Calculations on intermetallic Ta3WIr4 (Pmmm) with DFT-r2SCAN yield a density of electronic states g(E) within roughly 0.4 eV on either side of the Fermi level of 0.596 states/eV per atom.